With r²SCAN, we obtain for diffusion of interstitial K in sinoite (disilicon dinitride oxide) (path: the lowest for long-range travel along one line, charge +1) (remark: not checked against measurements) a lowest principal value of the saddle's elastic dipole less the ground state's orientation average (positive if it expands the crystal) of -5.2 eV, a middle principal value of the saddle's elastic dipole less the ground state's orientation average (positive if it expands the crystal) of -0.7 eV and a highest principal value of the saddle's elastic dipole less the ground state's orientation average (positive if it expands the crystal) of 8.3 eV. With GGA-PBEsol, we obtain for diffusion of interstitial He in alpha-titanium (path: the lowest for long-range travel) (remark: a rival form or path lies close; this method missed its lab check) a lowest principal value of the saddle's elastic dipole less the ground state's orientation average (positive if it expands the crystal) of -3.2 eV, a middle principal value of the saddle's elastic dipole less the ground state's orientation average (positive if it expands the crystal) of 1.4 eV and a highest principal value of the saddle's elastic dipole less the ground state's orientation average (positive if it expands the crystal) of 2.1 eV. With HSE, we obtain for diffusion of interstitial Pd in magnesia (MgO) (path: the lowest for long-range travel, charge 0) (remark: not checked against measurements) a lowest principal value of the saddle's elastic dipole less the ground state's orientation average (positive if it expands the crystal) of -3.0 eV, a middle principal value of the saddle's elastic dipole less the ground state's orientation average (positive if it expands the crystal) of 0.3 eV and a highest principal value of the saddle's elastic dipole less the ground state's orientation average (positive if it expands the crystal) of 4.3 eV. With GGA-PBEsol, we obtain for diffusion of interstitial Ca in gallium(III) phosphide (GaP) (path: the lowest for long-range travel, charge +2) (remark: not checked against measurements) a lowest principal value of the saddle's elastic dipole less the ground state's orientation average (positive if it expands the crystal) of -7.0 eV, a middle principal value of the saddle's elastic dipole less the ground state's orientation average (positive if it expands the crystal) of 8.3 eV and a highest principal value of the saddle's elastic dipole less the ground state's orientation average (positive if it expands the crystal) of 8.3 eV.